Calculated properties

compound, space group, theory, remark, ΔEf [eV atom⁻¹]
MgNaAgSnS4, I-4, r2SCAN+D3(BJ), -, -0.96
Mg3Ni2Pd4Sb3, Imm2, PBEsol, -, -0.47
LaYIn2Sc4Te4, I4mm, HSE06, -, -0.75
In8SnPb, C2/m, PBEsol, -, 0.00
WMoRuCu, Pmm2, r²SCAN, -, 0.18
Rb2PbCd2Te4, C2/m, PET-MAD-S 1.6 (machine-learned potential), -, -0.85
LaPdGeP, P4/nmm, AM05, doubtful: it includes the strain energy of another functional's geometry, -0.94
IrCuSn4, P4/mmm, LDA, doubtful: it includes the strain energy of another functional's geometry, -0.14
In3BAl2Sb6, Pmm2, LDA, doubtful: it includes the strain energy of another functional's geometry, 0.04
Sn3Si4Ge7, R3m, PET-MAD-S 1.6 (machine-learned potential), -, 0.07
LiAgAl2Se4, I-42m, HSE06, -, -0.98
Lu2AuCuGe2, P3m1, AM05, -, -0.72
Mg3BeSeTe3, Pmm2, PBEsol+D3, doubtful: it includes the strain energy of another functional's geometry, -0.75
Mg2Zn3SSe4, Cm, r²SCAN, -, -1.12
V8NiPd2Pt, C2/m, vdW-DF2, -, -0.16
Mo3W3Pt2, R32, WC, -, -0.06
Au2InSnSb2, R3m, HSE06, -, -0.04
AuAlTe2, I-42d, PBEsol, -, -0.23
TiNiCuZn, F-43m, PET-OMat-S (machine-learned potential), -, -0.27
Mn7Ir, I4/mmm, SevenNet-0 (machine-learned potential), -, -0.05
MgAuIn, F-43m, SOGGA, -, -0.36
Mg2Cu3As, R-3m, r2SCAN+D3(BJ)-ATM, -, -0.18
YAuC2, Amm2, MACE-MPA-0 (machine-learned potential), -, 0.09
V2S5, C2/c, r2SCAN+D3(BJ), -, -0.90